DFT results

According to rev-vdW-DF2, solid Ti(C8H13O3)2(OiPr)2 (C8H13O3 has SMILES CC([O-])=CC(=O)OC(C)(C)C) (molecular crystal, C2/c, Z = 2 per primitive cell, hypothetical packing taken from the Zr analogue, ordered model of a disordered structure) has a mean bond length ⟨d(Ti–O)⟩ of 1.979 Å, a min. intermol. H-H dist. of 2.14 Å, a minimum intermolecular C–H distance of 2.76 Å and a minimum intermolecular O–H distance of 2.62 Å.